1. excess La atom dissolved in fluorosilicate glass (SiOF) at 7% F, mean over cells' lowest sites: r2SCAN+rVV10 on r2SCAN geometries (remark: not checked against measurements; the glass is a bond-switching model) transition level above valence band (+3/+1) 2.35 eV, transition level above valence band (+1/0) 5.11 eV